DFT results

Nb₄MoSi (niobium molybdenum silicide) [Cmmm]
functional: PET-OMat-S (machine-learned potential)
shear modulus (Hill average): 53.65 GPa
Young's modulus (Hill average): 146.7 GPa
highest zone-centre vibration of the computed cell: 295.6 cm⁻¹
energy of mixing from Nb5Si and Mo5Si in the Cmmm structure: 7.238 meV/atom
Poisson's ratio (Hill average): 0.367
longitudinal speed of sound in a polycrystal: 5.627 km/s

Cu₄As (copper arsenide) [I4/m]
functional: PET-OMAD-S (machine-learned potential)
shear modulus (Hill average): 26.49 GPa
Young's modulus (Hill average): 74.26 GPa
elastic constant C11: 160.1 GPa
elastic constant C12: 97.08 GPa
elastic constant C13: 119.1 GPa
elastic constant C33: 145.8 GPa

BaAs (barium arsenide) [P6̄2m]
functional: PBEsol
shear modulus (Hill average): 16.93 GPa
Young's modulus (Hill average): 44.14 GPa
elastic constant C11: 57.33 GPa
elastic constant C12: 29.99 GPa
elastic constant C13: 27.16 GPa

BaB₂C₂ [I4/mcm]
functional: PET-OMAD-S (machine-learned potential)
shear modulus (Hill average): 84.38 GPa
Young's modulus (Hill average): 206.8 GPa
elastic constant C11: 318.1 GPa
elastic constant C12: 152.2 GPa
elastic constant C13: 34.60 GPa
elastic constant C33: 163.4 GPa

Ta₂Mn₃Si (tantalum manganese silicide) [R3̄m]
functional: SevenNet-l3i5 (machine-learned potential)
shear modulus (Hill average): 71.38 GPa
Young's modulus (Hill average): 194.3 GPa
elastic constant C11: 361.1 GPa
elastic constant C12: 209.2 GPa
elastic constant C13: 176.0 GPa
elastic constant C33: 285.3 GPa

pseudocubic Si3P4 [P-43m]
functional: MACE-MPA-0 (machine-learned potential)
shear modulus (Hill average): 36.98 GPa
Young's modulus (Hill average): 94.95 GPa
elastic constant C11: 109.2 GPa
elastic constant C12: 55.29 GPa
elastic constant C44: 45.72 GPa
Poisson's ratio (Hill average): 0.284

HgZn₃SSe₃ [Cm]
functional: Stillinger-Weber (force field)
shear modulus (Hill average): 28.01 GPa
Young's modulus (Hill average): 74.02 GPa
Poisson's ratio (Hill average): 0.322
longitudinal speed of sound in a polycrystal: 4.239 km/s
transverse speed of sound in a polycrystal: 2.174 km/s
elastic Debye temperature: 253.8 K

LaY₃Te₄F₄ [P2/m]
functional: PBEsol
shear modulus (Hill average): 19.89 GPa
Young's modulus (Hill average): 53.64 GPa
highest zone-centre vibration of the computed cell: 399.0 cm⁻¹
Poisson's ratio (Hill average): 0.349
longitudinal speed of sound in a polycrystal: 3.906 km/s
transverse speed of sound in a polycrystal: 1.883 km/s

Ti₄Pt₄Si₃Ge [P4̄3m]
functional: PET-OMAD-S (machine-learned potential)
shear modulus (Hill average): 66.41 GPa
Young's modulus (Hill average): 176.3 GPa
highest zone-centre vibration of the computed cell: 367.0 cm⁻¹
energy of mixing from TiPtGe and TiPtSi in the F-43m structure: -0.398 meV/atom
Poisson's ratio (Hill average): 0.327
longitudinal speed of sound in a polycrystal: 5.268 km/s

Na₂Li₂TiO₄ (sodium lithium titanium oxide) [C2/m]
functional: PBEsol
shear modulus (Hill average): 50.95 GPa
Young's modulus (Hill average): 125.7 GPa
Poisson's ratio (Hill average): 0.234
longitudinal speed of sound in a polycrystal: 7.092 km/s
transverse speed of sound in a polycrystal: 4.181 km/s

Cs3La2ScS6 [Cm]
functional: PET-MAD-S 1.6+D3(BJ) (machine-learned potential)
shear modulus (Hill average): 20.37 GPa
Young's modulus (Hill average): 52.64 GPa
highest zone-centre vibration of the computed cell: 265.7 cm⁻¹
energy of mixing from CsScS2 and CsLaS2 in the R3m structure: 23.28 meV/atom
Poisson's ratio (Hill average): 0.292
longitudinal speed of sound in a polycrystal: 4.044 km/s

RuPdSi2 [P4/mmm]
functional: PET-OMAD-S (machine-learned potential)
shear modulus (Hill average): 47.91 GPa
Young's modulus (Hill average): 133.4 GPa
elastic constant C11: 316.2 GPa
elastic constant C12: 131.6 GPa
elastic constant C13: 181.8 GPa
elastic constant C33: 236.5 GPa